Simulation summary

Crystal & Symmetry & Case & Theory & Remark & Result \\
\hline
Mg$_5$ZnO$_6$ & P$\bar{6}$m2, no. 187 & under biaxial strain of +2% in the (11$\bar{2}$0) plane, other dimensions fixed & HSE06 & - & calculated E$_g$ 4.22 eV \\
Ca$_2$PtIn & P4/mmm, no. 123 & - & rev-vdW-DF2 & - & average volume per atom 24.4 Å3/atom \\
TiHf$_4$ & R$\bar{3}$m, no. 166 & - & GGA-PBEsol & doubtful & largest local spin magnetic moment μ$_{spin}$ 0.825 μB \\
Pt2Cu3 & R-3m & -2.4% biaxial strain in the (0001) plane & GGA-PBEsol & without LO-TO splitting & ω$_{max}$(Γ) 255 cm⁻¹ \\
Li$_5$Ag$_3$ & Cmmm, no. 65 & - & MVS & - & calculated E$_g$ 0.00 eV \\
Hf$_3$S$_5$Te & P31m, no. 157 & - & rVV10 & - & electron effective mass 0.59 m0 \\
Cu$_2$ZnI$_4$ & I$\bar{4}$2m, no. 121 & -1% [100] uniaxial strain & GGA-PBEsol & - & energy difference ΔE with respect to the unstrained lattice 0.197 meV/atom; tension-positive uniaxial stress -0.209 GPa \\
RuIr$_3$ & I4/mmm, no. 139 & - & PET-OMAD-S (machine-learned potential) & - & average volume per atom 13.9 Å3/atom \\
LaPtGe$_2$Sn & I4mm, no. 107 & - & r²SCAN & - & lowest q = 0 optical phonon frequency ν$_{opt}$ (minus sign if imaginary) 60.24 cm⁻¹ \\
MgCu$_2$GeTe$_4$ & I$\bar{4}$2m, no. 121 & - & LDA & - & formation enthalpy -0.23 eV per atom \\
Ti$_3$W$_2$Al & P4/mmm, no. 123 & - & LDA+SOC & - & average DOS within approximately ±0.2 eV of the Fermi level 1.005 states/eV per atom \\
La$_2$IrAg & P4/mmm, no. 123 & - & MACE-MPA-0 (machine-learned potential) & - & formation enthalpy -0.45 eV per atom \\
TaPt$_2$ & Immm, no. 71 & shear strain of +1.2% between the [100] and [010] directions & TPSS & - & average DOS within approximately ±0.2 eV of the Fermi level 0.521 states/eV per atom; average Fermi velocity 6.075 10⁵ m/s \\
Ti$_2$NbTe$_2$ & I4/mmm, no. 139 & at the lattice parameters of Hf$_2$NbTe$_2$ & HSE06+D3(BJ) & - & lowest q = 0 optical phonon frequency ν$_{opt}$ (minus sign if imaginary) 43.59 cm⁻¹ \\
PbCdSSe & C2/m, no. 12 & - & r²SCAN & - & lowest q = 0 optical phonon frequency ν$_{opt}$ (minus sign if imaginary) 44.86 cm⁻¹ \\
CaAuO$_2$ & C2/m, no. 12 & - & PBEsol+D3 & - & formation enthalpy -1.75 eV per atom \\